We ran r2SCAN+rVV10 on LaAsTe (Pnma, #62) and found that its net magnetic moment μ is 0.00 Bohr magnetons per atom.
We ran r²SCAN on MgIrO$_{4}$ (P2$_{1}$/c, #14) and found that its net magnetic moment μ is 0.00 Bohr magnetons per atom.
When MgAg$_{5}$Al$_{2}$ (Immm, #71) is calculated with r²SCAN, the net magnetic moment μ is 0.00 Bohr magnetons per atom.
We ran r²SCAN on ThTl$_{3}$ (Pm$\bar{3}$m, #221) and found that its net magnetic moment μ is 0.00 Bohr magnetons per atom.